Calculated properties

Calculations on IMgSbSe2 (space group C2/m, monoclinic) with LMBJ yield a CBM effective mass of 0.39 m0.

With rMS-RPBEl, we obtain for Cs2SeF2Br2Cl2 (space group Fmmm) a CBM effective mass of 1.55 m0.

With PBEsol, we obtain for F6GaSb (space group R-3, rhombohedral) (remark: doubtful) a CBM effective mass of 0.73 m0.

Calculations on KLaO6Sn2 (space group Imm2, orthorhombic) with BEEF-vdW yield a CBM effective mass of 0.41 m0.

With LDA, we obtain for Ga2Ge2O7 (space group Fd-3m, cubic) a CBM effective mass of 0.20 m0.

With WC, we obtain for AgAlGeSSe3 (space group P1, triclinic) (remark: doubtful) a CBM effective mass of 0.18 m0.

Calculations on Be8O7Se (space group P3m1, trigonal) with PBEsol yield a CBM effective mass of 0.60 m0.

Calculations on GeMg3Se4 (space group I-42m, tetragonal) with rMS-RPBEl yield a CBM effective mass of 0.57 m0.